Simulation summary

1. InGaZnO4 (amorphous, surface OH: 6.9 nm⁻²), band of the symmetric C-H stretch of CH3 bonded to N (2 modes per cell) at the reacting site before the step O-H* + O-SiMe2(NMe2)* → (O)2SiMe2* + HNMe2 (earlier: SiMe2(NMe2)2 binds at O-H and loses NMe2 as HNMe2), simulation cell of 1.2 nm²: rev-vdW-DF2 (remark: one small patch, and a learned potential made the glass) mean internuclear distance r of the bonds taking part in the stretch 1.107 angstrom
2. homogeneous gas-phase reaction of the Sb(N(CH3)2)3 precursor with Si2H6 (silylated product Sb(N(CH3)2)2(SiH3), byproduct SiH3N(CH3)2): PW6B95-D3(BJ)//ωB97X-D3(BJ) (remark: not checked against measurements) ΔH of reaction at 298 K -45.3 kJ mol⁻¹
3. magnesium monoxide (MgO), Rh replacing Mg, charge +2, spin 1/2, about D4h symmetry, nucleus: O with 1 Rh at 2.04 Å and 5 Mg at 2.13 to 2.22 Å, 2.04 Å from the atom with the most spin, mean of 2 alike: HSE06 a_iso(¹⁷O) -0.63 MHz, anisotropic ¹⁷O hyperfine coupling constant b (A∥ = a + 2b) 1.01 MHz, CQ(¹⁷O) -6.07 MHz, nuclear quadrupole coupling asymmetry η 0.00, spin density integrated over the atom's Voronoi cell -0.011 electrons, integrated p spin density inside the atomic PAW sphere -0.010 electrons
4. non-crystalline Ga-Zn oxide of metal composition Ga:Zn = 5:1, O atom (bonded to 3 Ga; 3.78 Å from the defect) at an O vacancy (charge 0; the missing O was bonded to 3 Ga; nearest metals Ga at 1.6 Å, Ga at 1.7 Å, Ga at 2.3 Å, Ga at 3.2 Å and Ga at 3.3 Å): LAK on r2SCAN geometries (remark: such values missed their lab check; a learned potential made the glass; includes a lasting rearrangement of the glass) C_Q (e²qQ/h) of ¹⁷O 5.55 MHz
5. (0001) face of SiC (4H polytype) bearing one OH per uppermost Si atom, surface O atom (bonded to H and Si, and to Al of the adsorbate; donating an H bond to O; 0.1 Å above the adsorbate-free surface's top heavy atom) beside intact adsorbed AlMe2(OiPr), θ = 1.02 nm⁻²: PBEsol ΔSCF on r2SCAN+rVV10 geometries (remark: its lab check passed, but had no case like this; an idealized termination) EB(O 1s) (adsorbate-free surface E_vac = 0, calibrated to one experimental line) 537.48 eV
6. aluminium arsenide (AlAs), defect pair of Be replacing Al and an As vacancy defect, charge -1, Cs symmetry, local vibrational mode: the 3rd highest of 3, in a phonon gap: HSE06 at r2SCAN's lattice (remark: its lab check passed, but had no case like this) harmonic frequency calculated in the 64-atom host supercell with one k-point 289 1/cm
7. β-trisilicon tetranitride, Sc replacing Si, charge 0, spin 1/2, about Cs symmetry, nucleus: Sc with 4 N at 1.97 to 2.06 Å, part of the defect, 2.06 Å from the atom with the most spin: DD-PBE0 on HSE06 geometries (remark: not checked against measurements) CQ(⁴⁵Sc) 16.1 MHz
8. isolated cobalt adatom on the (111) surface of gold subjected to 3% tensile biaxial strain: r2SCAN+rVV10 distance to the closest Au atom at the energetically most favorable site 2.49 angstrom, adatom height at the lowest-energy site, relative to the outermost atom of the clean surface 1.57 angstrom, net Bader charge at the lowest-energy adsorption site 0.50 e, adatom local spin magnetic moment, magnitude, by Hirshfeld analysis at the energetically most favorable site 2.19 μB, hcp-hollow energy minus fcc-hollow energy 0.035 eV
9. reaction Ti(N(CH3)2)Cp(NH)* + H* → TiCp(NH)* + HN(CH3)2* on N/Ti-terminated TiN(100): harmonic transition-state theory on RPBE//rev-vdW-DF2 (remark: the saddle is only one stage's, and another may be higher; DFT didn't follow the whole path) log10 of the forward rate coefficient in s⁻¹ per surface site at 200 °C, for unit coverages of the reactants -2.7, log10 of the forward rate coefficient in s⁻¹ per surface site at 300 °C, for unit coverages of the reactants 0.0, log10 of the forward rate coefficient in s⁻¹ per surface site at 400 °C, for unit coverages of the reactants 2.0, log10 of the backward rate constant in site⁻¹ s⁻¹ at 300 °C and unit coverages 2.1
10. germanium (100) surface in the 2×1 reconstruction with one hydrogen atom at each end of every dimer, etch step (*Ge)2(*GeH)GeCl + HF(g) → (*Ge)2GeClF + *GeH2 (HF breaking the Ge-Ge dimer bond), in-plane cell area of 1.28 nm²: rev-vdW-DF2//r2SCAN+rVV10 (remark: r2SCAN+rVV10 missed its lab check on barriers) barrier height ΔE‡ above the adsorbed pre-reaction complex 1.36 eV, saddle-point energy relative to the separated-reactant asymptote 1.01 eV, reverse activation barrier 1.36 eV
11. gaseous SbOBr, name: bromooxoantimony: G0W0@ωB97X-D3(BJ)//ωB97X-D3(BJ) vertical ionization energy from occupied level 1 (counted from the HOMO, degenerate levels as one) 10.2 eV
12. non-crystalline In-Ga oxide of metal composition In:Ga = 1:5, O atom (bonded to 1 In and 2 Ga at 1.83 to 2.14 Å) (the lower in coupling of 2 such), no defects, quench #5: r2SCAN (remark: such values missed their lab check; a learned potential made the glass) C_Q (e²qQ/h) of ¹⁷O 4.11 MHz, asymmetry parameter of the nuclear quadrupole interaction 0.56
13. the reaction Rh(acac)(CO)2* → Rh(CO)2* + acac* on Rh(111) precovered with 3.8 CO per nm², 1.57 nm² cell, acac: acetylacetonate: harmonic transition-state theory on optB88-vdW//rev-vdW-DF2 (remark: the same calculation in rev-vdW-DF2 missed its lab check on clean surfaces' barriers; may be too fast, as any rise to the separated fragments isn't counted) log10 of the forward rate coefficient in s⁻¹ at 200 °C 1.8, log10 of the forward rate coefficient in s⁻¹ at 300 °C 3.7, log10 of the forward rate coefficient in s⁻¹ at 400 °C 5.1, log10(sr) at 300 °C, with sr the reactive sticking coefficient without blocking by the layer 0.0
14. wurtzite ZnO with Si on 4.17% of the cation sites and compensating vacancies on 4.17% of the cation sites, stress-free, one quasi-random Zn44Si2O48 cell, uniform polarization reversal through the layered hexagonal structure: r2SCAN+rVV10 average volume per cation in the transition-state structure 22.10 Å³, c/a at the transition state 1.303, calculated E_gap (at the transition state) 1.32 eV
15. Mg3CdTe4 (P-43m), Sb on Mg's site, an ordered alloy: HSE06 (remark: a charge may not be stable) upper limit of the stable charge-state range 2 e
16. alpha-quartz silicon(IV) oxide (P3_221, #154), defect pair of S replacing O and Zr replacing Si, charge -1, spin 1/2, about C1 symmetry, nucleus: O with 2 Si at 1.62 Å, 3.3 Å from the atom with the most spin: DD-PBE0 on HSE06 geometries a_iso(¹⁷O) -8.56 MHz, anisotropic ¹⁷O hyperfine coupling constant b (A∥ = a + 2b) -0.65 MHz, CQ(¹⁷O) -5.39 MHz, spin density integrated over the atom's Voronoi cell 0.013 electrons
17. As vacancy complexed with 2 F near the Al2O3/Ga-terminated GaAs(001) heterointerface, GaAs side, 1.7 Å from interface 1, i.e. the upper (001) face of GaAs with cation termination meeting Al2O3: HSE06 (remark: one site in one model; includes a wider rearrangement of the stack; not checked against measurements) binding energy of 2 F relative to free atoms (positive = bound), in charge state -1 before and after 9.80 eV
18. Ru(0001) surface with a (2×2) overlayer of O in hcp hollows at 0.25 ML coverage, band of the symmetric Ru-N stretch of N bonded to two C and two Ru (mixed with the motion of the slab's own bonds; skeletal bend at N bonded to two C and two Ru; one mode per cell) at the reacting site after the step Ti(NMe2)4 → Ti(NMe2)3* + NMe2*, simulation cell of 1.0 nm²: PBEsol (remark: not checked against measurements; the product may have lower forms) IR intensity per cell with the field normal to the surface 0.4 km/mol
19. wurtzite beryllium monoxide, Fe interstitial, Δμi = 0 for all elements, relative to the elemental phases: HSE06 (remark: a lower state may be missing; a hybrid suits this metal reservoir poorly; not checked against measurements) defect formation energy E^f for a mid-gap Fermi level 8.38 eV, favoured charge state with the Fermi energy at the middle of the band gap 1 e, E_form at the VBM (q = +1) 3.60 eV, E_form at the VBM (q = -4) 44.33 eV
20. aminated monoclinic HfO2(001), with 3.8 bridging NH2 and 3.8 bridging OH per nm², Mo atom (in ClMoO2; bonded to 2 O and Cl, and to N and O of the surface) of the adsorbed product of the step N-H* + MoO2Cl2 → N-MoO2Cl* + HCl, coverage 0.95 per nm²: r2SCAN+rVV10 (remark: the surface is metastable, as it has a lower form; the product may have lower forms) minimum bond distance r_min(Mo–O) 1.68 angstrom, Mo-O bond length (max) 1.77 angstrom, interatomic distance between bonded Mo and Cl atoms 2.31 angstrom, length of the Mo-N bond to the substrate 1.96 angstrom, length of the Mo-O bond to the substrate 2.12 angstrom, height along the surface normal, measured from the adsorbate-free slab's topmost heavy atom 1.2 angstrom
21. the aqueous conversion of [In(C6H5N3)2(H2O)4]³⁺ (octahedral, singlet, ligand bound by 2 ring N, protonated at ring N ×2) to [In(C6H5N3)2(H2O)5]³⁺ (pentagonal bipyramidal, singlet, ligand bound by 2 ring N, protonated at ring N ×2), balanced by liquid water; ligand, in any protonation state: benzotriazole: ωB97M-V/SMD//B3LYP-D4 with 12 explicit outer waters and a learned potential's vibrations (remark: not checked against measurements; unsure by about 10 kJ/mol) ΔG° at 25 °C 31.0 kJ mol⁻¹
22. Si(111) with a monolayer of Br (one on each outermost Si atom), etch step (*Si)3SiBr + H2O(g) → (*Si)2SiBr(OH) + *SiH (H2O breaking the Si-Si back bond), in-plane cell area of 1.15 nm²: RPBE//r2SCAN+rVV10 (remark: not checked against measurements) reactant adsorption energy (negative if bound) 0.03 eV
23. La- and Ta-codoped o-Hf0.5Zr0.5O2 (Pca2₁), La at 6.25% and Ta at 6.25% of the cation sublattice, on a (001) polar-phase template at -2% epitaxial strain, in its own energetically favored orientation, one Hf14Zr14La2Ta2O64 quasirandom configuration: PBEsol (remark: not checked against measurements) pseudocubic lattice parameter, shortest axis 4.970 angstrom, bpc (apc ≤ bpc ≤ cpc) 5.158 angstrom, longest pseudocubic lattice parameter 5.285 angstrom
24. trigonal lithium metaniobate, Ag interstitial: DD-RSH-CAM (remark: a lower state may be missing; a charge may not be stable; the guest may have taken a host atom's site; this method missed its lab check on levels) full width at half maximum of the emission band at 300 K for electron capture at charge +2 0.75 eV